Calculated properties

[r2SCAN] Ag3Pd (space group #139), constrained to the Ag3Cu lattice (remark: without LO-TO splitting): highest optical phonon frequency at Γ = 199 cm^-1
[PBEsol] Ru4RhAl (space group #187): B0 = 285 GPa
[HISS] AuIn2 (space group #225): lowest zone-center optical phonon frequency (negative if imaginary) = 115.1 cm^-1
[G0W0+BSE] Tl2AsF5 (space group #107): binding energy Eb of the lowest-energy direct exciton = 1.027 eV, optical gap (lowest bright exciton) = 4.870 eV, real part of the complex refractive index at 589 nm with excitonic effects = 1.801